According to a symmetry test for piezoelectricity, tetragonal LiYO2 has a largest ratio of the squared effective piezoelectric coefficient e31,f to the absolute permittivity of 0.0 GPa, a hydrostatic piezoelectric strain constant of 0.0 pC/N, a max. piezoelectric shear coefficient d_shear of 0.0 pC/N and a maximum thickness-shear electromechanical coupling coefficient k² of 0.0 %.
According to a symmetry test for piezoelectricity, KHoTi2O6 in Cmmm has a largest ratio of the squared effective piezoelectric coefficient e31,f to the absolute permittivity of 0.0 GPa, a hydrostatic piezoelectric strain constant of 0.0 pC/N, a max. piezoelectric shear coefficient d_shear of 0.0 pC/N and a maximum thickness-shear electromechanical coupling coefficient k² of 0.0 %.